Computed values

Formula	Theory	Length of the first reactant's vanadium–chlorine bond undergoing reaction [angstrom]	Mayer bond order of the reacting V-Cl bond in the first reactant	Hirshfeld charge of V in the first reactant [e]	Bond distance d(Zn–C) (reactant 2, reacting bond) [angstrom]	Mayer's bond order for the reacting zinc-carbon bond in the second-listed reactant	q(Zn) (Hirshfeld, second reactant) [e]
metathesis reaction VCl4 + Zn(C2H5)2 → V(C2H5)Cl3 + Zn(C2H5)Cl in the gas phase	ωB97X-D3(BJ)	2.12	1.20	0.34	1.96	0.97	0.48